According to vdW-DF-C09, Bi$_{2}$Ir(001) surface (space group C2/m, no. 12) (11.7 Å film) has a DOS near E$_{F}$ (about ±0.2 eV) of 0.533 states/eV per atom. According to r2SCAN+rVV10, the (100) surface of ScMnRuSi2 (space group I-4m2) (3.9 Å film) has a DOS near E$_{F}$ (about ±0.2 eV) of 0.542 states/eV per atom, a spin polarisation near the Fermi level of 40.67 % and a maximum site-projected spin moment of 3.907 Bohr magnetons. At the DFT (LDA) level, a (111) film of ThPb3 (about 11 Å thick, with Bi for the outermost Pb) (remark: doubtful) shows a DOS near E$_{F}$ (about ±0.2 eV) of 0.739 states/eV per atom. At the DFT-r2SCAN level, Co$_{3}$Ni$_{2}$Pd (space group P4/mmm, no. 123) shows a DOS near E$_{F}$ (about ±0.2 eV) of 0.788 states/eV per atom, a spin polarisation near the Fermi level of -64.99 % and a maximum site-projected spin moment of 2.000 Bohr magnetons. According to DFT-HSE06, PtZn$_{3}$(100) surface (space group Pmmn, no. 59) (6.5 Å film) has a DOS near E$_{F}$ (about ±0.2 eV) of 0.298 states/eV per atom. At the DFT-r2SCAN level, Ag$_{2}$InZn(100) surface (space group I4/mmm, no. 139) (4.1 Å film) (remark: doubtful) shows a DOS near E$_{F}$ (about ±0.2 eV) of 0.437 states/eV per atom. At the r2SCAN+SOC level, CHfNNb (space group P3m1, no. 156) shows a DOS near E$_{F}$ (about ±0.2 eV) of 0.278 states/eV per atom. According to DFT-r2SCAN, BiZr (space group P4/nmm, no. 129) has a DOS near E$_{F}$ (about ±0.2 eV) of 0.546 states/eV per atom and a mean carrier speed at the Fermi energy of 5.358 10⁵ m/s. At the r2SCAN+rVV10 level, Ga$_{2}$NiRh$_{3}$(11$\bar{2}$0) surface (space group P$\bar{3}$m1, no. 164) (4.2 Å film) (remark: doubtful) shows a DOS near E$_{F}$ (about ±0.2 eV) of 0.682 states/eV per atom. At the AM05 level, AuInLa(110) surface (space group Pnma, no. 62) (8.1 Å film) shows a DOS near E$_{F}$ (about ±0.2 eV) of 0.653 states/eV per atom. According to HISS, the (100) surface of Ni3Sn2Sb (space group Cmcm) (17.7 Å film) has a DOS near E$_{F}$ (about ±0.2 eV) of 0.374 states/eV per atom. According to DFT (LDA), Ag$_{4}$Al$_{3}$(11$\bar{2}$0) surface (space group R$\bar{3}$m, no. 166) (5.8 Å film) (remark: doubtful) has a DOS near E$_{F}$ (about ±0.2 eV) of 0.315 states/eV per atom. At the GAM level, Ag$_{2}$NiZn$_{5}$(100) surface (space group I4/mmm, no. 139) (10.0 Å film) shows a DOS near E$_{F}$ (about ±0.2 eV) of 0.285 states/eV per atom. According to DFT-r2SCAN, In$_{2}$LaRh(001) surface (space group Cmcm, no. 63) (15.8 Å film) has a DOS near E$_{F}$ (about ±0.2 eV) of 0.523 states/eV per atom. According to DFT-HSE06, CoFe$_{3}$MnNi(110) surface (space group P4mm, no. 99) (5.2 Å film) has a DOS near E$_{F}$ (about ±0.2 eV) of 0.233 states/eV per atom, a spin polarisation near the Fermi level of -15.45 % and a maximum site-projected spin moment of 4.018 Bohr magnetons. At the DFT-PBEsol level, Al$_{2}$GaHf$_{3}$NiPd$_{2}$(010) surface (space group Amm2, no. 38) (6.1 Å film) shows a DOS near E$_{F}$ (about ±0.2 eV) of 0.924 states/eV per atom. According to WC, AgCu$_{5}$Ni(11$\bar{2}$0) surface (space group R3m, no. 160) (6.5 Å film) has a DOS near E$_{F}$ (about ±0.2 eV) of 0.519 states/eV per atom, a spin polarisation near the Fermi level of -26.72 % and a maximum site-projected spin moment of 0.529 Bohr magnetons. According to DFT-PBEsol, a (100) film of Y2Pd2In (about 8 Å thick, with Ge for the outermost Pd) has a DOS near E$_{F}$ (about ±0.2 eV) of 0.601 states/eV per atom. At the DFT-r2SCAN level, AsCuFr(010) surface (space group C2/m, no. 12) (8.3 Å film) shows a DOS near E$_{F}$ (about ±0.2 eV) of 0.950 states/eV per atom. At the r2SCAN+SOC level, Ru$_{4}$V$_{3}$Zn(11$\bar{2}$0) surface (space group R$\bar{3}$m, no. 166) (10.5 Å film) shows a DOS near E$_{F}$ (about ±0.2 eV) of 0.649 states/eV per atom. At the DFT-HSE06 level, NNi$_{2}$Sn$_{2}$Sr$_{2}$(010) surface (space group C2/m, no. 12) (8.3 Å film) shows a DOS near E$_{F}$ (about ±0.2 eV) of 0.490 states/eV per atom. According to DFT-PBEsol, Ag$_{5}$Cu$_{2}$(101) surface (space group I4/mmm, no. 139) (11.3 Å film) has a DOS near E$_{F}$ (about ±0.2 eV) of 0.288 states/eV per atom. At the DFT-r2SCAN level, Pd$_{3}$Pt$_{4}$(100) surface (space group Immm, no. 71) (6.9 Å film) shows a DOS near E$_{F}$ (about ±0.2 eV) of 1.671 states/eV per atom. According to DFT-r2SCAN, Fe$_{2}$IrRh$_{6}$(001) surface (space group C2/m, no. 12) (6.4 Å film) has a DOS near E$_{F}$ (about ±0.2 eV) of 1.271 states/eV per atom, a spin polarisation near the Fermi level of 3.98 % and a maximum site-projected spin moment of 3.425 Bohr magnetons.